First-principles data

## Rb2SnCl4F2 [C2/m, #12]
r²SCAN+rVV10 results
calculated smallest direct gap: 3.92 eV
calculated E_gap with SO coupling: 3.93 eV

## C8H5ClN2O [P21/c, #14]
r²SCAN + spin-orbit coupling results
VB spin splitting: 0.00 meV
k-linear spin-splitting coefficient of the valence band: 0.00 eV Å
conduction band spin-splitting energy: 0.00 meV
spin-splitting parameter α of the conduction band: 0.00 eV Å